Calculated properties

compound & system & method & remark & core-level C 1s binding-energy shift (relative to C bonded to O and 2 C in gaseous Hhfac, 1.23, 1.43 and 1.54 Å from its heavy neighbours, after adding the adsorbate-free surface's work function) [eV] & initial-state part of the C 1s shift (relative to C bonded to O and 2 C in gaseous Hhfac, 1.23, 1.43 and 1.54 Å from its heavy neighbours, after adding the adsorbate-free surface's work function) [eV] & final-state (screening) part of the C 1s shift (relative to C bonded to O and 2 C in gaseous Hhfac, 1.23, 1.43 and 1.54 Å from its heavy neighbours, after adding the adsorbate-free surface's work function) [eV] \\
\hline
TiN(111) with NH adsorbed at 100% of the lattice positions that the next N atoms would occupy & C atom (bonded to 2 C and O) of intact adsorbed hexafluoroacetylacetone (enol), adsorbate coverage of 1.08 per nm² & r2SCAN ΔSCF on r2SCAN+rVV10 geometries & not checked against measurements; an idealized termination; a bond of the surface opens & -5.77 & -3.34 & -2.43 \\